Computed values

SSeZr (C2/m) was studied in rev-vdW-DF2, where its theoretical largest energy gap near the Fermi level equals 0.471 eV and its theoretical E_gap (HOMO-LUMO) equals 0.471 eV. In the lab, SSeZr (P-3m1) shows a band gap of 1.46 eV (single crystal, n-type, approximate).
Within DFT-PBE, HfMoP (P-62m) (remark: doubtful: the k-mesh, or the interpolation on it, may be too coarse) is found to have an electronic DOS in a window of about ±0.2 eV centered on the Fermi energy of 0.393 states/eV per atom.